{"compound": "LiNbO3-type MgTiO3", "space_group": "R3c", "system": "+2% biaxial strain in the (10-10) plane, other dimensions held", "method": "rigid-ion Morse (force field)", "energy relative to the unstrained cell [meV/atom]": 11.13, "mean in-plane stress, positive in tension [GPa]": 8.245}
{"compound": "LiTe₂S", "space_group": "Cm, no. 8", "method": "HISS", "calculated band gap [eV]": 0.00}
{"compound": "MnGaSi", "space_group": "I4/mmm", "system": "+2% biaxial strain in the (001) plane, other dimensions held", "method": "HISS", "calculated band gap [eV]": 0.00}
{"compound": "yttrium indium nitride (Y₃InN)", "space_group": "Pm-3m, no. 221", "system": "+2.25% biaxial strain in the (001) plane, other dimensions held", "method": "BEEF-vdW", "density of states within about 0.2 eV of the Fermi level [states/eV per atom]": 0.451, "energy relative to the unstrained cell [meV/atom]": 14.11, "mean in-plane stress, positive in tension [GPa]": 4.248}
{"compound": "scandium silver silicide (ScAg₂Si₂)", "space_group": "I4/mmm, no. 139", "method": "DFT-r2SCAN", "density of states within about 0.2 eV of the Fermi level [states/eV per atom]": 0.245, "shear modulus (Hill average) [GPa]": 43.09, "Young's modulus (Hill average) [GPa]": 114.3, "elastic constant C11 [GPa]": 145.6, "elastic constant C12 [GPa]": 91.59, "elastic constant C13 [GPa]": 82.51}
{"compound": "C54 TiGe2", "space_group": "Fddd", "system": "+1% biaxial strain in the (001) plane", "method": "DFT-r2SCAN", "longest distance from Ge to its first shell of neighbours [Å]": 2.954, "strain normal to the (001) plane [%]": -0.363}
{"compound": "magnesium silver bromide (MgAgBr₃)", "space_group": "R-3, no. 148", "system": "on the lattice of MgAgCl3", "method": "DD-RSH-CAM", "calculated smallest direct gap [eV]": 5.247}
{"compound": "vanadium boride (V₃B₂)", "space_group": "P4/mbm, no. 127", "experimental value": "formation enthalpy -303.76 kJ/mol (298 K)", "method": "SOGGA", "formation energy [eV/atom]": -0.81}
{"compound": "full-Heusler VRu₂Si", "system": "at 2.5 GPa", "method": "DFT (LDA)", "remark": "not the ground state; without LO-TO splitting", "highest zone-center phonon frequency [cm-1]": 315}
{"compound": "francium scandium fluoride (Fr₃ScF₆)", "space_group": "I4/m, no. 87", "method": "DD-r2SCANH", "calculated band gap [eV]": 10.45}
{"compound": "hafnium carbide (Hf₂C)", "space_group": "P-31m, no. 162", "method": "r2SCAN+SOC", "formation energy [eV/atom]": -0.67}
{"compound": "Al5PAsSb3", "space_group": "Imm2", "method": "DFT-HSE06", "calculated smallest direct gap [eV]": 1.581}
{"compound": "strontium magnesium sulfide (Sr₅MgS₆)", "space_group": "C2/m, no. 12", "method": "DFT-PBEsol", "mean electronic relative permittivity": 5.025, "long-wavelength refractive index (mean over directions)": 2.242}
{"compound": "zinc sulfide (ZnS)", "space_group": "P3m1, no. 156", "system": "+1% biaxial strain in the (11-20) plane", "experimental value": "unstrained ZnS (sphalerite, F-43m): band gap 3.6 eV", "method": "DFT (LDA)", "calculated smallest direct gap [eV]": 1.791}
{"compound": "ordered BaMg₀.₅Cd₀.₅Zn₂Au₂", "space_group": "C2/m, no. 12", "method": "PET-OMat-S (machine-learned potential)", "shear modulus (Hill average) [GPa]": 18.96, "Young's modulus (Hill average) [GPa]": 50.95, "Poisson's ratio (Hill average)": 0.344, "longitudinal speed of sound in a polycrystal [km/s]": 3.036, "transverse speed of sound in a polycrystal [km/s]": 1.481, "elastic Debye temperature [K]": 173.2}
{"compound": "Ta-Nb-W-Cu compound Ta₂NbWCu₂", "space_group": "Cmmm, no. 65", "system": "on the lattice of Ta2NbWRu2", "method": "HSE12s", "calculated band gap [eV]": 0.00}